First-principles data

| crystal | symmetry | case | functional | remark | result |
|---|---|---|---|---|---|
| MgAlON | Pca2₁ | - | DFT-r2SCAN | - | computed band-gap energy 3.57 eV |
| AgCu2MnS4 | I-42m | - | DFT-r2SCAN | - | centroid of the Ag-projected phonon DOS 76 cm-1; centroid of the Cu-projected phonon DOS 129 cm-1; centroid of the Mn-projected phonon DOS 204 cm-1; centroid of the S-projected phonon DOS 239 cm-1 |
| Ca2TiO4 | Fddd | holes | r2SCAN+SOC | - | thermopower at 900 K for a doping level of 1e+18 cm⁻³ 830 μV K⁻¹; thermopower at 900 K for a doping level of 1e+19 cm⁻³ 631 μV K⁻¹; thermopower at 900 K for a doping level of 1e+20 cm⁻³ 433 μV K⁻¹; thermopower at 900 K for a doping level of 1e+21 cm⁻³ 235 μV K⁻¹ |
| ordered Sr₀.₅Ca₁.₅Sn | Pmc2₁ | conduction electrons | r2SCAN+SOC | The undoped crystal's own electrons and holes change the coefficient by 10 μV/K or more up to 10¹⁸ per cm³ at 600 K and up to 10¹⁹ at 900 K, and the second set's often at heavier doping and lower temperature too. Those values hang on the gap, and on giving electrons and holes the same relaxation time. r2SCAN usually makes a gap too narrow. HSE06 gives these bands a gap of 0.57 eV | maximum power factor per unit relaxation time (PF/τ) for Seebeck magnitudes ≥ 100 μV/K at 300 K 6.7 ×10¹⁰ W/(m K² s) |
| Cu₃TaTeSe₂S | Cm | conduction electrons | r2SCAN+SOC | - | thermopower at 300 K for a doping level of 1e+18 cm⁻³ -627 μV K⁻¹; thermopower at 300 K for a doping level of 1e+19 cm⁻³ -429 μV K⁻¹; thermopower at 300 K for a doping level of 1e+20 cm⁻³ -237 μV K⁻¹; thermopower at 300 K for a doping level of 1e+21 cm⁻³ -76 μV K⁻¹ |
| lanthanum lutetium oxide LaLuO₃ | R3̄ | - | DFT-r2SCAN | - | square root of the per-axis mean-square displacement (MSD) of La at 298 K 0.082 Å; square root of the per-axis mean-square displacement (MSD) of Lu at 298 K 0.070 Å; square root of the per-axis mean-square displacement (MSD) of O at 298 K 0.092 Å |
| YIrGe2 | Immm | electrons | HSE06+SOC | - | thermopower at 300 K for a doping level of 1e+18 cm⁻³ -6 μV K⁻¹; thermopower at 300 K for a doping level of 1e+19 cm⁻³ -6 μV K⁻¹; thermopower at 300 K for a doping level of 1e+20 cm⁻³ -6 μV K⁻¹; thermopower at 300 K for a doping level of 1e+21 cm⁻³ -4 μV K⁻¹ |
| Mg2ZnP2 | P3m1 | at 300 K | DFT-r2SCAN | - | third-order force as a percentage of the second-order force for classical thermal displacements 21; percentage contribution of four-phonon processes to the scattering of heat-carrying phonons 11; off-diagonal contribution to lattice thermal conductivity in percent 12 |
| zinc beryllium telluride ZnBeTe₂ | R3m | - | r2SCAN+rVV10 and r2SCAN | signs depend on the cell's orientation | piezoelectric stress constant (e15) 0.09 C/m²; piezoelectric stress constant (e22) 0.12 C/m²; piezoelectric stress constant (e31) 0.04 C/m²; piezoelectric stress constant (e33) -0.11 C/m² |
| LaSbO4 | P21/c | - | DFT-r2SCAN | - | square root of the per-axis mean-square displacement (MSD) of La at 298 K 0.082 Å; square root of the per-axis mean-square displacement (MSD) of Sb at 298 K 0.068 Å; square root of the per-axis mean-square displacement (MSD) of O at 298 K 0.096 Å |
| Ca2Zn6Ge3 | P-62m | - | DFT-r2SCAN | - | plasma energy ħω_p along a 2.1 eV; c-axis plasma frequency 4.4 eV |
| La₃(BO₃)S₃ | P1̄ | temperature: 300 K | DFT-r2SCAN | - | κ_L,a 3.2 W/m-K; lattice thermal conductivity along [010] 2.4 W/m-K; lattice thermal conductivity along the c axis 2.7 W/m-K |
| barium zinc chloride BaZnCl₄ | Pnna | temperature: 300 K | r2SCAN+rVV10 | - | phonon frequency at which cumulative κ_lat reaches 50% of the total 27 cm-1; phonon frequency at which cumulative κ_lat reaches 90% of the total 94 cm-1 |
| lanthanum silver sulfide LaAg₃S₃ | R3̄ | p-type carriers | r2SCAN+SOC | - | thermopower at 300 K for a doping level of 1e+18 cm⁻³ 660 μV K⁻¹; thermopower at 300 K for a doping level of 1e+19 cm⁻³ 463 μV K⁻¹; thermopower at 300 K for a doping level of 1e+20 cm⁻³ 274 μV K⁻¹; thermopower at 300 K for a doping level of 1e+21 cm⁻³ 115 μV K⁻¹ |
| IrPTe | P2₁3 | temperature: 300 K | DFT-r2SCAN | - | phonon frequency at which cumulative κ_lat reaches 50% of the total 87 cm-1; phonon frequency at which cumulative κ_lat reaches 90% of the total 124 cm-1 |
| Gd₂OS₂ | P2₁/c | - | DFT-r2SCAN | - | S rms displacement from equilibrium along a, ⟨u_a²⟩^(1/2), at 298 K 0.087 Å; u_rms(S) along b at 298 K 0.086 Å; u_rms,∥c(S, 298 K) 0.087 Å |